r²SCAN predicts that neutral interstitial In in rhombohedral ordered Ag₃In₀.₅Al₀.₅ (R3̄) (relative to the pure elements, supercell of 32 atoms) has a defect formation energy of 0.1 eV.
r²SCAN predicts that Sc5Co4Pd (P4/mmm) has a unit-cell parameter a of 3.101 Å, a unit-cell edge length c of 16.07 Å, a theoretical density of 6.089 g/cc, an average nearest-neighbor distance ⟨d_NN⟩ of 2.700 Å and a min. internuclear distance of 2.679 Å.